{"formula": "Mg2HfO4", "sg": "Fd-3m, cubic", "case": "neutral Mg vacancy defect, supercell of 28 atoms", "xc": "HSE06", "calculated widest gap near the Fermi level [eV]": 4.162, "calculated gap between filled and empty levels [eV]": 0.861, "net spin moment of the cell [μB]": 2, "largest spin moment on one atom [μB]": 0.410}
{"formula": "Zn2TiO4", "sg": "P4322", "experimental value": "Zn2TiO4 (cubic inverse spinel, Fd-3m): optical gap = 3.56 eV (direct Tauc plot, phase assigned within multiphase powder, diffuse reflectance Tauc plot)", "xc": "r²SCAN+D3(BJ)-ATM", "calculated widest gap near the Fermi level [eV]": 2.785, "calculated gap between filled and empty levels [eV]": 2.785}
{"formula": "silicon carbide", "sg": "P3m1, trigonal", "case": "Li dopant on a Si site (site 5 of 5), on 1 of 35 sublattice sites", "experimental value": "undoped SiC (6H): band gap = 3.02 eV (below 5 K)", "xc": "PBEsol", "calculated widest gap near the Fermi level [eV]": 1.145, "calculated gap between filled and empty levels [eV]": 0.260}
{"formula": "MgCu2SiSSe3", "sg": "Cm, monoclinic", "case": "Te dopant on a S site, on 1 of 4 sublattice sites", "xc": "LAK", "calculated widest gap near the Fermi level [eV]": 1.492, "calculated gap between filled and empty levels [eV]": 1.492}
{"formula": "Sn3S2Se4", "case": "neutral Sn vacancy defect (next to 1 S and 5 Se) in a sheet, supercell of 27 atoms", "xc": "HSE06", "calculated widest gap near the Fermi level [eV]": 1.335, "calculated gap between filled and empty levels [eV]": 1.335}
{"formula": "Cs2NaIrCl6", "sg": "P-3m1, trigonal", "case": "O dopant on a Cl site, on 1 of 18 sublattice sites", "xc": "PBEsol", "remark": "doubtful", "calculated widest gap near the Fermi level [eV]": 1.022}
{"formula": "Mg3WO6", "sg": "P21/c, monoclinic", "case": "Mo dopant on a W site, on 1 of 4 sublattice sites", "xc": "r2SCAN", "calculated widest gap near the Fermi level [eV]": 3.071, "calculated gap between filled and empty levels [eV]": 3.071}
{"formula": "Cd2Zn4S5Se", "sg": "Cm, monoclinic", "xc": "LDA", "calculated widest gap near the Fermi level [eV]": 0.944, "calculated gap between filled and empty levels [eV]": 0.944}